DFT results

With r²SCAN, we obtain for the (111) τ-AlB14Ni20 surface (B-terminated, with 3 Ni beneath) an outward displacement of the outermost B atoms relative to the slab centre of -0.06 Å. With r²SCAN, we obtain for the (100) B2 PdZr surface (#221) (terminated by half a layer of Pd, with Zr beneath) an outward displacement of the outermost Pd atoms relative to the slab centre of -0.23 Å. Calculations on the (110) BiLa3Se6 surface (#36) (Se-terminated, with La beneath) with r²SCAN+rVV10 yield an outward displacement of the outermost Se atoms relative to the slab centre of -0.14 Å. With r²SCAN, we obtain for the (0001) BRh6Sn4 surface (#194) (terminated by half a layer of Sn, with 3 Rh beneath) an outward displacement of the outermost Sn atoms relative to the slab centre of -0.06 Å. With r²SCAN, we obtain for the (001) N2SrV surface (#14) (Sr-terminated, with N beneath) an outward displacement of the outermost Sr atoms relative to the slab centre of -0.01 Å. With r²SCAN, we obtain for the (11-20) MnS2Zn surface (#156) (MnS2Zn-terminated, with MnS2Zn beneath) an outward displacement of the outermost Mn atoms relative to the slab centre of -0.40 Å and an outward displacement of the outermost Zn atoms relative to the slab centre of -0.47 Å. With r²SCAN+rVV10, we obtain for the (010) Cl2NbS2 surface (#12) (terminated by 2 Cl, with Nb beneath) an outward displacement of the outermost Cl atoms relative to the slab centre of 0.51 Å. With r²SCAN, we obtain for the (10-10) surface of CaGa2 (P63/mmc) (ending in half a plane of Ca over Ga) an outward displacement of the outermost Ca atoms relative to the slab centre of -0.26 Å. Calculations on the (210) Ag2BaTe2 surface (#62) (Te-terminated, with Te and Ba beneath) with r²SCAN+rVV10 yield an outward displacement of the outermost Te atoms relative to the slab centre of 0.29 Å. With r²SCAN, we obtain for the (100) surface of Y3Zn4Ga4 (Immm) (ending in Y3Zn4Ga4 over Y3Zn4Ga4) an outward displacement of the outermost Y atoms relative to the slab centre of -0.05 Å and an outward displacement of the outermost Zn atoms relative to the slab centre of 0.03 Å. With r²SCAN+rVV10, we obtain for the (001) surface of BiInS2 (C2/m) (ending in half a plane of In over S) an outward displacement of the outermost In atoms relative to the slab centre of -1.11 Å. Calculations on the (100) Al2Pd surface (#225) (terminated by half a layer of Pd, with 2 Al beneath) with r²SCAN yield an outward displacement of the outermost Pd atoms relative to the slab centre of -0.17 Å. Calculations on the (121) surface of Ho3Ag4Sn4 (Immm) (ending in Ag over Sn) with r²SCAN yield an outward displacement of the outermost Ag atoms relative to the slab centre of -0.24 Å. With r²SCAN, we obtain for the (110) surface of ThTi2O6 (C2/c) (ending in O over O and Ti) an outward displacement of the outermost O atoms relative to the slab centre of -0.06 Å. With r²SCAN, we obtain for the (001) NiPd2Zn3 surface (#123) (terminated by half a layer of Zn, with Pd, Zn and Ni beneath) an outward displacement of the outermost Zn atoms relative to the slab centre of -0.27 Å. Calculations on the (110) antiperovskite CInTi3 surface (#221) (terminated by half a layer of Ti, with TiInC beneath) with r²SCAN yield an outward displacement of the outermost Ti atoms relative to the slab centre of -0.16 Å.